Computed values

| Crystal | System | Functional | Remark | Trap energy ET − EV for the 0/-2 transition, with respect to the a-HfO₂ valence band [eV] |
|---|---|---|---|---|
| O-deficient site (V_O) with 2 H added, close to the a-HfO₂/a-SiO₂ interface | 2.7 Å into the amorphous HfO2 from interface 1 | TASK | one site in one model; the glass itself may hold the carrier; the same calculation in HSE06 missed its lab check | 4.47 |